Calculated properties

r2SCAN+rVV10 run on WOCl₄ precursor or reactant on an unpassivated cubic TaN (100) surface, distorted, non-dissociative adsorption, θ = 0.65 nm⁻² (remark: partly dissociated, with a bond stretched by over 18%; distant slab atoms move, so it may depend on the cell's size; the thin slab distorts; the surface is metastable, as it has a lower form) finished: shortest bond from adsorbate W to surface Ta = 2.73 Å, shortest bond from adsorbate Cl to surface Ta = 2.42 Å, shortest bond from adsorbate W to surface N = 2.18 Å, shortest bond from adsorbate O to surface Ta = 1.83 Å, largest change in W-O bond length on adsorption = 0.388 Å, largest change in W-Cl bond length on adsorption = 0.217 Å